With PBEsol, we obtain for Na<sub>2</sub>RbPS<sub>4</sub> (I-42m) a hole mass (harmonic mean over directions) of 1.919 m_e, a shear modulus (Hill average) of 9.69 GPa, a Young's modulus (Hill average) of 25.64 GPa, an elastic constant C11 of 51.22 GPa and an elastic constant C12 of 17.24 GPa. With mBEEF, we obtain for ScAs<sub>3</sub>Se<sub>6</sub> (R3m) a hole mass (harmonic mean over directions) of 0.624 m_e. Calculations on LiZnAs (R-3m) with r2SCAN+rVV10 yield a hole mass (harmonic mean over directions) of 0.219 m_e. Calculations on Ga<sub>4</sub>AlP<sub>5</sub> (I-4m2) with AM05 yield a hole mass (harmonic mean over directions) of 0.239 m_e. With GAM, we obtain for Cs<sub>2</sub>AgSb (Cmcm) a hole mass (harmonic mean over directions) of 1.586 m_e, a shear modulus (Hill average) of 4.18 GPa, a Young's modulus (Hill average) of 11.14 GPa, a highest zone-centre vibration of the computed cell of 150.2 cm⁻¹, a Poisson's ratio (Hill average) of 0.332 and a longitudinal speed of sound in a polycrystal of 1.963 km/s. With PBEsol, we obtain for K<sub>2</sub>HOCl (P2<sub>1</sub>/m) (remark: doubtful) a hole mass (harmonic mean over directions) of 3.028 m_e. Calculations on BiGaO<sub>2</sub>S (P4mm) with r²SCAN yield a hole mass (harmonic mean over directions) of 0.731 m_e. With PBEsol, we obtain for GaAl<sub>2</sub>BN<sub>4</sub> (I-42m) a hole mass (harmonic mean over directions) of 0.647 m_e, a shear modulus (Hill average) of 147.3 GPa, a Young's modulus (Hill average) of 364.3 GPa, an elastic constant C11 of 355.6 GPa and an elastic constant C12 of 167.0 GPa. Calculations on Cu<sub>2</sub>HOCl (P4mm) with MS1 (remark: doubtful) yield a hole mass (harmonic mean over directions) of 3.306 m_e. Calculations on Al<sub>2</sub>Si<sub>2</sub>S<sub>5</sub>O (Cm) with HISS yield a hole mass (harmonic mean over directions) of 0.585 m_e, a shear modulus (Hill average) of 55.39 GPa, a Young's modulus (Hill average) of 138.1 GPa, a highest zone-centre vibration of the computed cell of 780.5 cm⁻¹, an energy of mixing from AlSiO3 and AlSiS3 in the P-31m structure of 78.39 meV/atom and a Poisson's ratio (Hill average) of 0.246. Calculations on CsBeBr<sub>3</sub> (Cmc2<sub>1</sub>) with MS2 yield a hole mass (harmonic mean over directions) of 1.781 m_e. Calculations on CaAg2Te2 (P-3m1) with PBEsol yield a hole mass (harmonic mean over directions) of 0.211 m_e, a shear modulus (Hill average) of 14.39 GPa, a Young's modulus (Hill average) of 39.41 GPa, an elastic constant C11 of 76.61 GPa and an elastic constant C12 of 40.78 GPa. With HSE06, we obtain for Cu<sub>2</sub>ScInS<sub>3</sub>Te (P1) a hole mass (harmonic mean over directions) of 0.498 m_e. Calculations on In<sub>3</sub>GaSe<sub>4</sub> (R3m) with r2SCAN+D3(BJ) yield a hole mass (harmonic mean over directions) of 0.238 m_e. With r²SCAN, we obtain for PbGe<sub>2</sub>F<sub>6</sub> (C2/m) a hole mass (harmonic mean over directions) of 1.424 m_e. Calculations on MgCd<sub>2</sub>HgS<sub>4</sub> (Pm) with r²SCAN yield a hole mass (harmonic mean over directions) of 0.452 m_e. With r²SCAN, we obtain for ScInN<sub>2</sub> (P4/nmm) a hole mass (harmonic mean over directions) of 0.508 m_e, a shear modulus (Hill average) of 126.9 GPa, a Young's modulus (Hill average) of 313.6 GPa, an elastic constant C11 of 385.5 GPa and an elastic constant C12 of 74.63 GPa. Calculations on K3Na6AsP2 (Immm) with LDA yield a hole mass (harmonic mean over directions) of 0.279 m_e. With vdW-DF2, we obtain for Na<sub>3</sub>TaS<sub>2</sub>Se<sub>2</sub> (Fmm2) a hole mass (harmonic mean over directions) of 0.815 m_e. Calculations on YSc<sub>2</sub>In<sub>2</sub>N<sub>5</sub> (Cm) with r2SCAN+D3(BJ) yield a hole mass (harmonic mean over directions) of 0.560 m_e. With PBEsol, we obtain for Ra<sub>3</sub>SrS<sub>4</sub> (Cmmm) a hole mass (harmonic mean over directions) of 0.635 m_e, a shear modulus (Hill average) of 24.75 GPa, a Young's modulus (Hill average) of 62.68 GPa, a Poisson's ratio (Hill average) of 0.266 and a longitudinal speed of sound in a polycrystal of 3.702 km/s. Calculations on Ag<sub>2</sub>NaTa<sub>3</sub>O<sub>9</sub> (P-3m1) with optB86b-vdW yield a hole mass (harmonic mean over directions) of 1.767 m_e. With r²SCAN, we obtain for SnSc<sub>2</sub>Se<sub>4</sub> (R-3m) a hole mass (harmonic mean over directions) of 0.662 m_e. With SOGGA, we obtain for KAgZnSeS (P-1) a hole mass (harmonic mean over directions) of 0.510 m_e. Calculations on Li<sub>2</sub>CdCl<sub>2</sub>Br<sub>2</sub> (Cmmm) with PBEsol (remark: doubtful) yield a hole mass (harmonic mean over directions) of 0.700 m_e. With PBEsol, we obtain for Pb2SnZnS4 (Pm) (remark: doubtful) a hole mass (harmonic mean over directions) of 0.551 m_e. With HSEsol, we obtain for CuZn<sub>2</sub>BS<sub>4</sub> (I-4) a hole mass (harmonic mean over directions) of 0.474 m_e, a shear modulus (Hill average) of 48.04 GPa, a Young's modulus (Hill average) of 124.2 GPa, an elastic constant C11 of 144.5 GPa, an elastic constant C12 of 77.69 GPa and an elastic constant C13 of 79.04 GPa. With vdW-DF-cx, we obtain for Ca<sub>2</sub>PdH<sub>4</sub> (I4/mmm) a hole mass (harmonic mean over directions) of 0.928 m_e, a shear modulus (Hill average) of 32.15 GPa, a Young's modulus (Hill average) of 80.01 GPa, an elastic constant C11 of 108.3 GPa and an elastic constant C12 of 18.15 GPa. Calculations on RbNaCdSnCl<sub>6</sub> (R3) with r2SCAN+rVV10 yield a hole mass (harmonic mean over directions) of 1.187 m_e. With PBEsol, we obtain for K<sub>4</sub>AuBr<sub>2</sub>Cl (P2/m) (remark: doubtful) a hole mass (harmonic mean over directions) of 1.781 m_e. With mBJ, we obtain for InAsS<sub>4</sub> (I-4) a hole mass (harmonic mean over directions) of 1.213 m_e. Calculations on PbGeO<sub>4</sub> (P2<sub>1</sub>/c) with HISS+SOC (remark: doubtful) yield a hole mass (harmonic mean over directions) of 1.803 m_e.